Simulation summary

Compound	Method	Longitudinal speed of sound in a polycrystal [km/s]	Transverse speed of sound in a polycrystal [km/s]	Elastic Debye temperature [K]
vacancy-ordered double perovskite Cs2SnCl6	GGA-PBEsol	2.320	1.310	138.5